{"formula": "cadmium sulfide (10-10)/VPd₃ interface", "xc": "r²SCAN with HSE06 band edges", "remark": "this method failed its lab check", "n-SBH [eV]": 0.24, "p-SBH [eV]": 1.92}
{"formula": "3C-SiC (001)/palladium monosilicide interface", "xc": "r²SCAN with HSE06 band edges", "remark": "this method failed its lab check", "n-SBH [eV]": 0.55, "p-SBH [eV]": 1.67}
{"formula": "indium phosphide/In₀.₉₃₇₅Al₀.₀₆₂₅As₀.₁₈₇₅P₀.₈₁₂₅ interface on InAs(110)", "xc": "HSE06 + SOC", "conduction band offset (In₀.₉₃₇₅Al₀.₀₆₂₅As₀.₁₈₇₅P₀.₈₁₂₅ relative to InP) [eV]": 0.005, "valence band offset (InP relative to In₀.₉₃₇₅Al₀.₀₆₂₅As₀.₁₈₇₅P₀.₈₁₂₅) [eV]": -0.056, "calculated band gap Eg of InP [eV]": 0.844, "calculated band gap Eg of In₀.₉₃₇₅Al₀.₀₆₂₅As₀.₁₈₇₅P₀.₈₁₂₅ [eV]": 0.792}
{"formula": "AlGaAs (Al content 81.25%)/InAlP (In content 56.25%) interface on GaAs(001)", "xc": "HSE06 + SOC", "conduction band offset (In₀.₅₆₂₅Al₀.₄₃₇₅P relative to Al₀.₈₁₂₅Ga₀.₁₈₇₅As) [eV]": -0.004, "valence band offset (Al₀.₈₁₂₅Ga₀.₁₈₇₅As relative to In₀.₅₆₂₅Al₀.₄₃₇₅P) [eV]": 0.240, "calculated band gap Eg of Al₀.₈₁₂₅Ga₀.₁₈₇₅As [eV]": 1.967, "calculated band gap Eg of In₀.₅₆₂₅Al₀.₄₃₇₅P [eV]": 2.203}